Computed values

r2SCAN meta-GGA gives La4RhGa3 (space group Pmm2) a net magnetization of 0.05 μ_B/atom.